First-principles data

At the rev-vdW-DF2 level, ordered WSSe0.5Te0.5 [P3m1] (-2% (0001) biaxial strain) shows a strain energy of 12.77 meV per atom and a mean in-plane stress σ∥ (positive = tensile) of -5.132 GPa.
At the rev-vdW-DF2 level, InGa2Se3 [C2/m] shows a V/N of 26 Å^3/atom.
According to r²SCAN, LiLuNiPb [F-43m] (+1.5% (001) biaxial strain) has an electron effective mass m* of 0.64 m_e.
According to HSE06, ordered Cd0.25Zn0.75S0.5Se0.5 [Pmm2] has a lattice parameter a of 3.992 Å, a b lattice parameter of 4.012 Å, a length of lattice vector c of 11.41 Å, a mass density of 4.823 g cm⁻³ and a mean nearest-neighbor separation of 2.427 Å.
According to HSE06+D3(BJ), C26H12F6N2S4 [P-1] (remark: doubtful: it includes the strain energy of another functional's geometry) has a formation enthalpy of -0.2 eV atom⁻¹.
At the HSE06 level, alpha-Sn2P2O7 [P21/c] shows a calculated lowest direct bandgap of 4.513 eV.
According to r²SCAN, Co4NiAl3 [P4mm] (+3.38% shear, axes [001] and [100]) has a density of states within about 0.2 eV of the Fermi energy of 0.466 states/eV per atom, a spin polarization near the Fermi level of -25.93 % and a maximum site-projected spin moment of 2.037 μB.
At the HSEsol level, FeNi3 [I4/mmm] shows a net magnetic moment μ of 1.4 μ_B/atom. Experiment gives Fe0.25Ni0.75 (Pm-3m) a saturation moment per atom of 1.22 μB (single crystal, 300 K, atomically ordered, volume magnetization).
According to HSE06, KCdPS4 [I-4] has a formation enthalpy of -0.7 eV atom⁻¹.
At the r²SCAN level, Ba2GaO3Br [P4/nmm] (9 GPa) shows a hole effective mass (harmonic mean over directions) of 2.107 m_e.
At the HSE06 level, Ca2CN2H2 [P-3m1] (lattice parameters set to Sr2CN2H2 values) shows a mean nearest-neighbor separation of 1.964 Å and a mean distance between the calcium site and the 7 closest atoms of 2.569 Å.
According to PBEsol, NiPd5Cd2 [I4/mmm] has a V/N of 15 Å^3/atom.
At the LDA level, NbMo5N3 [P3m1] (remark: doubtful: it includes the strain energy of another functional's geometry) shows a formation enthalpy of -0.7 eV atom⁻¹.
At the r²SCAN+rVV10 level, C12H20CoN2O12 [C2/m] (0.5 GPa) (remark: doubtful: it relaxed to a cell whose proportions differ from the given one's by over 8%) shows a lowest Γ-point phonon frequency excluding acoustic modes (imaginary reported as negative) of -313.5 1/cm.
At the r²SCAN level, ordered Hf0.5Zr0.5Si2C3 [Cm] (-1% (001) biaxial strain) shows an electron effective mass m* of 0.33 m_e.
At the r²SCAN level, NiAu2 [C2/m] (8 GPa) shows a net magnetic moment μ of 0.2 μ_B/atom.